Crystal	Space group	Functional	Remark	Onset of direct absorption at 1 per μm [eV]	Calculated onset above band gap [eV]	Onset of direct absorption at 10 per μm [eV]	Direct absorption at 589 nm [per μm]	Efficiency of an ideal solar cell 0.5 μm thick by direct absorption [%]
FeScTeO₆	P4₂nm, No. 102	r²SCAN+U shifted to the HSE06 gap	-	3.78	0.51	4.16	0.00	0.4
RbFeBr4	P21/m	r²SCAN+U+rVV10 shifted to the HSE06 gap	-	3.19	0.10	3.26	0.00	2.8
Li₃BiBr₆	C2, No. 5	r²SCAN+rVV10 shifted to the HSE06 gap	-	4.18	0.10	4.42	0.00	0.0
C₈H₉BrO₂	Pnma, No. 62	r²SCAN+rVV10 shifted to the HSE06 gap	-	4.82	0.28	4.95	0.00	0.0
ScGaO₃	Pnma, No. 62	r²SCAN shifted to the HSE06 gap	-	6.25	0.03	6.53	0.00	0.0
CsPaF₆	R3̄, No. 148	r²SCAN shifted to the HSE06 gap + SOC	-	7.17	0.74	7.93	0.00	0.0
K2LaNb5O15	P4/mbm	r²SCAN shifted to the HSE06 gap	-	3.94	0.60	4.33	0.00	0.1
C7H5NO5	P-1	r²SCAN+rVV10 shifted to the HSE06 gap	-	3.49	0.02	3.54	0.00	1.3
SrTa4O11	P6322	r²SCAN shifted to the HSE06 gap	-	5.22	0.12	5.35	0.00	0.0
KNa₂At₃	I4/mmm, No. 139	r²SCAN+rVV10 shifted to the HSE06 gap	-	3.49	0.03	4.42	0.00	1.3
C11H16BNO4	P21	r²SCAN+rVV10 shifted to the HSE06 gap	-	5.36	0.20	5.40	0.00	0.0
TbNi(SO4)(OH)3	P212121	r²SCAN+U shifted to the HSE06 gap	4f levels left out	6.03	0.63	6.87	0.00	0.0